Calculated properties

Task: estimate the r²SCAN result for NbTi3O8 [Cmmm] (remark: doubtful: the average over energy may be far from the value at the Fermi level itself, and can even change the other way).
Answer: electronic density of states near the Fermi level (within about 0.4 eV) 0.501 states/eV per atom

Task: estimate the PBE result for In_Pt in 1T-PtSe2 [#164] ((0001)-oriented, in-plane biaxial strain of +2.4%, 1 of 9 sites doped).
Answer: electronic density of states near the Fermi level (within about 0.4 eV) 0.311 states/eV per atom

Task: estimate the WC result for S_C (next to 2 Cr, 3 Ti and 1 V) in Ti4VCrC4 [#2] (1 out of 12).
Answer: electronic density of states near the Fermi level (within about 0.4 eV) 0.597 states/eV per atom

Task: estimate the WC result for Fe substituting for Co in PtCoO2 [R-3m] (1 in 7).
Answer: electronic density of states near the Fermi level (within about 0.4 eV) 0.364 states/eV per atom, spin polarization around the Fermi energy -31.38 %, total magnetic moment per cell 0.681 μ_B and largest local spin magnetic moment μ_spin 0.806 μ_B

Q: What does PBEsol give for C_B in Nb3B2 [#127] (1 out of 12)?
A: The electronic density of states near the Fermi level (within about 0.4 eV) is 0.304 states/eV per atom.

Q: What does PBEsol give for P substituting for C (next to 6 Ta) in TaNbCN [P3m1] (1 in 8)?
A: The electronic density of states near the Fermi level (within about 0.4 eV) is 0.365 states/eV per atom.

Q: What does PBEsol give for a neutral Mg-on-Y antisite (next to 12 Y) in MgY [P-6m2] (24-atom cell)?
A: The electronic density of states near the Fermi level (within about 0.4 eV) is 1.046 states/eV per atom.

Task: estimate the PBEsol result for Vac_Si^{0} in ordered Ge0.875Si0.125 [#146] (calculated in a cell of 32 atoms) (remark: doubtful).
Answer: electronic density of states near the Fermi level (within about 0.4 eV) 0.215 states/eV per atom

Task: estimate the PBEsol result for Zr_Hf (site 1 of 2) in Hf4WC5 [#166] (1 out of 12).
Answer: electronic density of states near the Fermi level (within about 0.4 eV) 0.197 states/eV per atom

Task: estimate the PBEsol result for C_P in antifluorite Ir2P (1 out of 8).
Answer: electronic density of states near the Fermi level (within about 0.4 eV) 0.368 states/eV per atom

Task: estimate the PBEsol result for Vac_Sn^{0} in gray tin (Sn) (calculated in a cell of 32 atoms).
Answer: electronic density of states near the Fermi level (within about 0.4 eV) 0.335 states/eV per atom

Task: estimate the LDA result for Pb_In in alpha′-Ag3In [#221] (1 out of 8).
Answer: electronic density of states near the Fermi level (within about 0.4 eV) 0.321 states/eV per atom